Relaxed structures from a DFT study of the reaction Ni(CH2CHCH2)(Cp)* → Ni(cyclo[CCHCHCHCH])(CH2CHCH2)* + H* on Si-terminated NiSi2(111) precovered with 2.6 N(CH3)2 per nm²

They can include metastable forms and reference structures, such as a clean host or a free molecule. Learned potentials proposed many of the starting structures, and made any amorphous part.

A slab (C6H18N3Ni36Si72), relaxed in rev-vdW-DF2 with the first 54 atoms held:
135
Lattice="11.5344 0 0 -5.7672 9.9891 0 0 0 30" pbc="T T F"
Si 0 2.22 6
Si 3.845 2.22 6
Si 7.69 2.22 6
Si -1.922 5.55 6
Si 1.922 5.55 6
Si 5.767 5.55 6
Si -3.845 8.879 6
Si 0 8.879 6
Si 3.845 8.879 6
Ni 1.922 1.11 6.785
Ni 5.767 1.11 6.785
Ni 9.612 1.11 6.785
Ni 0 4.44 6.785
Ni 3.845 4.44 6.785
Ni 7.69 4.44 6.785
Ni -1.922 7.769 6.785
Ni 1.922 7.769 6.785
Ni 5.767 7.769 6.785
Si 0 0 7.57
Si 3.845 0 7.57
Si 7.69 0 7.57
Si -1.922 3.33 7.57
Si 1.922 3.33 7.57
Si 5.767 3.33 7.57
Si -3.845 6.659 7.57
Si 0 6.659 7.57
Si 3.845 6.659 7.57
Si 1.922 1.11 9.139
Si 5.767 1.11 9.139
Si 9.612 1.11 9.139
Si 0 4.44 9.139
Si 3.845 4.44 9.139
Si 7.69 4.44 9.139
Si -1.922 7.769 9.139
Si 1.922 7.769 9.139
Si 5.767 7.769 9.139
Ni 0 0 9.924
Ni 3.845 0 9.924
Ni 7.69 0 9.924
Ni -1.922 3.33 9.924
Ni 1.922 3.33 9.924
Ni 5.767 3.33 9.924
Ni -3.845 6.659 9.924
Ni 0 6.659 9.924
Ni 3.845 6.659 9.924
Si 0 2.22 10.709
Si 3.845 2.22 10.709
Si 7.69 2.22 10.709
Si -1.922 5.55 10.709
Si 1.922 5.55 10.709
Si 5.767 5.55 10.709
Si -3.845 8.879 10.709
Si 0 8.879 10.709
Si 3.845 8.879 10.709
Si -1.891 3.309 12.28
Si 1.952 3.313 12.274
Si 5.799 3.311 12.276
Si -3.814 6.642 12.277
Si 0.031 6.642 12.287
Si 3.871 6.643 12.277
Si -5.738 9.967 12.279
Si -1.892 9.968 12.277
Si 1.951 9.969 12.283
Ni -1.893 5.528 13.049
Ni 5.797 5.531 13.049
Ni 0.035 2.198 13.052
Ni 3.878 2.199 13.05
Ni 7.723 2.199 13.058
Ni 1.958 5.528 13.055
Ni -3.811 8.86 13.054
Ni 0.03 8.863 13.053
Ni 3.874 8.858 13.054
Si 1.954 1.085 13.851
Si 5.806 1.088 13.855
Si 9.649 1.085 13.854
Si 0.036 4.42 13.852
Si 3.875 4.42 13.854
Si 7.722 4.418 13.851
Si -1.885 7.744 13.855
Si 1.951 7.75 13.86
Si 5.8 7.756 13.852
Si 3.899 2.188 15.431
Si 5.812 5.526 15.426
Si 0.06 2.188 15.461
Si 7.755 2.18 15.472
Si -1.864 5.51 15.455
Si 1.972 5.525 15.465
Si 0.049 8.846 15.485
Si -3.79 8.854 15.461
Si 3.891 8.851 15.485
Ni 1.988 1.079 16.13
Ni 5.825 1.081 16.141
Ni 9.679 1.085 16.12
Ni 0.06 4.413 16.127
Ni 7.733 4.411 16.146
Ni -1.869 7.732 16.145
Ni 1.972 7.735 16.134
Ni 5.823 7.739 16.142
Ni 3.899 4.409 16.154
Si -1.862 3.291 16.907
Si 1.964 3.29 16.887
Si 5.808 3.3 16.853
Si -3.793 6.625 16.86
Si 3.89 6.645 16.9
Si -1.867 9.96 16.91
Si 0.029 6.649 17.023
Si -5.729 9.938 17.007
Si 1.963 9.926 17.014
N 0.143 0.02 18.751
N 7.772 0.045 18.75
H 7.102 2.047 18.806
H 1.945 5.622 18.805
N 0.055 6.567 18.763
H -0.436 2.049 18.85
H -1.763 7.578 19.085
H 2.618 8.046 19.057
H 6.453 7.995 19.061
C 0.136 1.307 19.428
C 7.634 1.317 19.434
C 1.057 5.763 19.44
H 1.162 1.702 19.574
C -1.043 6.955 19.633
C -4.987 8.974 19.551
C 2.537 8.991 19.61
H 8.619 1.75 19.701
H 0.668 4.76 19.706
H -3.91 9.186 19.711
H -1.578 6.068 20.029
H 3.543 9.259 19.986
H -0.337 1.207 20.423
H 7.052 1.185 20.364
H 1.381 6.263 20.37
H -0.66 7.533 20.494
H 1.869 8.837 20.478
H 6.065 8.917 20.543
